First-principles data

[RPBE on rescaled rev-vdW-DF2 geometries] indium substituted for one titanium atom lying 4.2 Å beneath the aluminum-terminated (110) surface of gamma TiAl, indices of the four-atom cell (remark: the same calculation in rev-vdW-DF2 missed its lab check on pure metals): ΔE for host + InH3(g) → host with In in place of one Ti + 3/2 H2(g) + Ti(s) = -0.71 eV